DFT results

Formula & Space group & Case & Functional & Remark & Result \\
\hline
Mg5In & P-62m & (10-10) surface, 19.2 Å film & GGA-PBE & - & mean nearest-neighbour distance 3.145 angstrom; separation of the film's two opposite outermost atomic planes 17.58 angstrom; minimum nearest-neighbour distance 3.106 angstrom \\
La3Pt3Bi4 & I-43d, cubic & neutral Pt vacancy defect, supercell of 40 atoms & GGA-PBEsol & - & electronic DOS in a window of about ±0.4 eV centered on the Fermi energy 0.773 states/eV per atom \\
α-cristobalite-like carbon dioxide & - & (100) facet, 6.0 Å thick film & PBE0@PBE & - & electron affinity χ 2.7 eV \\
PdPt3Se8 & R-3, rhombohedral & - & GGA-PBEsol & - & electronic DOS in a window of about ±0.4 eV centered on the Fermi energy 0.585 states/eV per atom; E_mix (ref. PdSe2 and PtSe2, both Pa-3) -0.687 meV per atom \\
GaAl4PAs4 & R3m & neutral As vacancy (site 3 of 4), 40-atom cell & GGA-PBE & doubtful: the moment doesn't fit the electron count, so bands are partly filled on this k-mesh & calculated HOMO-LUMO energy gap ΔE_HL 0.000 eV \\
ordered Sb2Se0.5Te2.5 & C2/m, monoclinic & nanosheet, 2-layer & DFT-LDA & - & electron affinity χ 4.8 eV \\
NbV5Ga2 & P-4m2, tetragonal & - & GGA-PBEsol & - & calculated band gap 0.0 eV \\
NiSe & P4/nmm & sheet, 1 layer & PET-OMat-S (machine-learned potential) & doubtful: it includes the strain energy of another functional's geometry & formation energy per atom -0.2 eV/atom \\
Co3Cu & Pm-3m, cubic & - & GGA-PBE & - & average volume per atom 11 Å^3/atom \\
scandium oxysulfide & P6_3/mmc, hexagonal & - & B3LYP & - & calculated largest spacing between adjacent energy levels near the Fermi level 3.587 eV; calculated HOMO-LUMO energy gap ΔE_HL 3.587 eV \\
Ca2AuN & P2_1/m, monoclinic & neutral O interstitial, 32-atom simulation cell, with respect to the elemental phases & GGA-PBEsol & doubtful & energy of formation -2.8 eV \\
HfZrSi2 & Pmn21 & (100) surface, 3.8 Å film & GGA-PBEsol & - & electronic DOS in a window of about ±0.2 eV centered on the Fermi energy 0.601 states/eV per atom \\
Sc2Ni2Sn & P4/mbm, tetragonal & (100) facet, 10.5 Å thick film & GGA-PBE & - & calculated band gap 0.0 eV \\
ordered NiGe0.5Si0.5 & P2_1, monoclinic & (100) facet, 9.2 Å thick film & GGA-PBEsol & - & electronic DOS in a window of about ±0.2 eV centered on the Fermi energy 0.383 states/eV per atom \\
Ru3Ni2Si10 & Immm, orthorhombic & - & GGA-PBE & - & mass density 5.388 g/cm³; mean nearest-neighbour distance 2.373 angstrom; unit cell dimension a 3.835 angstrom; lattice parameter b 5.786 angstrom; unit-cell parameter c 19.48 angstrom; Ru–neighbour distance averaged over the 8 closest atoms 2.458 angstrom \\
FeCo5 & P-6m2, hexagonal & Mn at the Fe position, 25% Mn-doped & r²SCAN & - & electronic DOS in a window of about ±0.4 eV centered on the Fermi energy 0.895 states/eV per atom; spin polarization around the Fermi energy -71.26 %; total magnetization of the cell 45.65 μ_B; largest on-site spin moment 3.169 μ_B \\